Calculated properties

dissociation of FeBr(CO)₄⁻ into Fe(CO)₄⁻ and Br in the gas phase
functional: ωB97M-V//ωB97X-D3(BJ)
remark: not checked against measurements; the double hybrid and the other functionals disagree
E_diss at 0 K: 3.09 eV

dissociation of ZnCl(OCH₂CF₃)⁻ into Zn(OCH₂CF₃)⁻ and Cl in the gas phase
functional: ωB97M-V//ωB97X-D3(BJ)
remark: not checked against measurements
E_diss at 0 K: 3.48 eV

the gas-phase dissociation ZrCp(OH)⁻ → Zr(OH) + Cp⁻
functional: ωB97M-V//ωB97X-D3(BJ)
remark: not checked against measurements; a ground state's spin is unsure
E_diss at 0 K: 2.89 eV

the gas-phase dissociation InMe2(CH2tBu)⁺ → InMe2⁺ + CH2tBu
functional: ωB97M-V//ωB97X-D3(BJ)
remark: not checked against measurements
E_diss at 0 K: 0.90 eV